{"compound": "CoCu2Al4", "space_group": "C2/m", "system": "(001) surface, 8.0 Å film", "method": "MACE-MPA-0 (machine-learned potential)", "surface formation energy [J m⁻²]": 0.96}
{"compound": "CuPSe(001) surface", "space_group": "Pnma", "system": "10.7 Å thick film", "method": "HISS", "remark": "doubtful: it includes the strain energy of another functional's geometry", "surface formation energy [J m⁻²]": 1.23}
{"compound": "Pt5Ag6(100) surface", "space_group": "C2/m", "system": "9.1 Å thick film", "method": "r²SCAN+SOC", "remark": "doubtful: it includes the strain energy of another functional's geometry", "surface formation energy [J m⁻²]": 1.67}
{"compound": "Au5CuSn6(10-10) surface", "space_group": "P-31m", "system": "6.4 Å thick film", "method": "optPBE-vdW", "remark": "doubtful: it includes the strain energy of another functional's geometry", "surface formation energy [J m⁻²]": 0.71}
{"compound": "Cs2IrFCl5(100) surface", "space_group": "I4mm", "system": "10.7 Å thick film", "method": "r²SCAN+D3(BJ)", "surface formation energy [J m⁻²]": 0.19}
{"compound": "WRu3(100) surface", "space_group": "I4/mmm", "system": "5.7 Å thick film", "method": "r²SCAN+SOC", "surface formation energy [J m⁻²]": 3.40}
{"compound": "ZnTa2O6", "space_group": "P42/mnm", "system": "(100) surface, 7.1 Å film", "method": "vdW-DF3-opt2", "remark": "doubtful: it includes the strain energy of another functional's geometry", "surface formation energy [J m⁻²]": 1.19}
{"compound": "LaRh2B2N(100) surface", "space_group": "I4/mmm", "system": "5.8 Å thick film", "method": "r²SCAN", "surface formation energy [J m⁻²]": 2.01}